Simulation summary

substitutional Se on the Pt site in freestanding 1T-PtSe2 monolayer / HSE06 (remark: such sites, shapes and spins missed their lab check) / net spin moment (charge +1) 1 μB / net spin moment (charge 0) 0.0 μB
V_O–NH complex near the a-SiO2/a-InGaZnO4 interface (model 2), in the amorphous InGaZnO4, 0.5 Å away from interface 1 / HSE06 (remark: one site in one model) / net spin moment (charge state 0) 0.00 μB